Simulation summary

crystal  symmetry  system  theory  remark  surface energy [J/m²]  expt.
Pd  Fm-3m  (111) surface, 13.7 Å film  r²SCAN  doubtful: it includes the strain energy of another functional's geometry  1.50  Pd (fcc, Fm-3m): mean surface energy 2.1 J/m²
pyrite-type PtP2  Pa-3  (001) surface, 11.4 Å film  PBEsol  -  1.69  -
ordered In$_{0.8}$Al$_{0.2}$Sb (100)  Imm2  6.9 Å film  PBE  doubtful: it includes the strain energy of another functional's geometry  0.43  -
InGaS2  Pmn21  (100) surface, 7.5 Å film  PBEsol  -  0.53  -
Fe3Ge  P63/mmc  (0001) surface, 8.1 Å film  SevenNet-l3i5 (machine-learned potential)  -  1.13  -
ordered CoGe$_{0.5}$Si$_{0.5}$ (001)  P2$_1$  4.5 Å film  PBEsol  -  2.16  -
Cu$_2$CdSn (11$\bar{2}$0)  P$\bar{6}$m2  6.3 Å film  MACE-MPA-0 (machine-learned potential)  -  0.68  -
GaAlSe$_3$ (010)  Cc  13.7 Å film  PET-OMat-S (machine-learned potential)  -  0.33  -
ordered Ge$_{0.5}$Si$_{0.5}$O$_2$ (100)  Pmn2$_1$  5.5 Å film  rigid-ion Morse (force field)  -  1.26  -
TiSi (100)  Cmmm  5.5 Å film  PBE  -  1.61  -
NiMoP$_2$ (11$\bar{2}$0)  P6$_3$/mmc  8.3 Å film  PBE  doubtful: it includes the strain energy of another functional's geometry  1.91  -
In$_3$PSb$_2$ (010)  Imm2  6.7 Å film  PET-OMat-S (machine-learned potential)  -  0.38  -